DFT results

crystal	symmetry	system	functional	remark	result	measured
(11-20) rhombohedral AlTaCSi surface	R3m	7.6-Å-thick slab	DFT (PBEsol)	-	electronic DOS in a window of about ±0.2 eV centered on the Fermi energy 0.228 states/eV per atom	-
(010) orthorhombic ScGe surface	Cmcm	15.2-Å-thick slab	DFT (PBE)	-	E_surf 0.99 J/m²	-
cubic CsPbCl3	Pm-3m	-	DFT (PBE)	-	CBM effective mass 0.29 m_e	-
trigonal NbSSe	P-3m1	tungsten incorporated on the niobium sublattice (WNb), substitution level 1/8	rev-vdW-DF2	doubtful	electronic DOS in a window of about ±0.4 eV centered on the Fermi energy 0.635 states/eV per atom	-
monoclinic Cs2AgCuO2	C2/m	-	MACE-MPA-0 (machine-learned potential)	-	K_0 18 GPa	-
orthorhombic Na4Li2MnBrCl7	Pmm2	short dopant–dopant distance	SevenNet-l3i5 (machine-learned potential)	-	pair interaction energy E_int (negative values indicate attraction) -0.010 eV	-
(0001) hcp Ti surface	-	18.6-Å-thick slab	PW91	doubtful: it includes the strain energy of another functional's geometry	E_surf 1.94 J/m²	Ti (P63/mmc): mean surface energy 1.7 J/m²
rhombohedral CaTiO3	R-3	-	PBEsol+U	doubtful	CBM effective mass 2.82 m_e	-
monoclinic Cu3In2AlO6	C2/m	-	DFT (PBEsol)	doubtful	hole effective mass m_h* harmonically averaged over directions 2.924 m_e	-
β-Ge3N4	P63/m	(0001) surface, 4.6 Å film	DFT (PBEsol)	-	average nearest-neighbour interatomic distance 1.804 Å; z_max − z_min of the slab's atomic positions 3.875 Å; min. internuclear distance 1.750 Å	-
triclinic ScGaGeSiO7	P1	-	DFT (PBEsol)	doubtful: the cell and its end members may not have kept one structure	mixing energy relative to Sc2GeSiO7 and Ga2GeSiO7 in the Cm structure 1.385 meV/atom	-
Ta2ZrN3	P-6m2	Cl substituting for N (site 3 of 4), 5.56% Cl	DFT (PBEsol)	-	lattice parameter along the a axis 2.980 Å; unit-cell parameter c 17.74 Å; doped-site bond distance d_avg, averaged over the 6 nearest neighbours 2.426 Å; volume change per atom 2.308 %	-